Simulation summary

r2SCAN predicts that monoclinic Y2O4 (space group C2/m, #12) has an energy above the convex hull of 1 meV atom⁻¹, an energy of cohesion of 6.50 eV/atom and a theoretical density of 5.20 g/cm3.